DFT results

- NiBr2, Te substituting for Br in a sheet, 1 in 24: DFT-r2SCAN lattice constant a 3.665 Å, z_max − z_min of the atomic positions 2.977 Å, average of the 3 shortest interatomic distances from the doping site 2.614 Å, per-atom area change ΔA/A0 -0.003 %
- Al₃GaZr₄ [Pmmm, orthorhombic]: DFT-PBEsol density of states within about 0.4 eV of the Fermi energy 0.717 states/eV per atom
- AgO [P4₂/mmc, tetragonal], (101) surface, 5.6 Å thick: SevenNet-l3i5 (machine-learned potential) γ_surf 0.34 J/m²
- Al3In [R-3m], neutral Al vacancy, under -1.5% of biaxial strain in the (111) plane, 36-atom cell: DFT-r2SCAN density of states within about 0.4 eV of the Fermi energy 0.412 states/eV per atom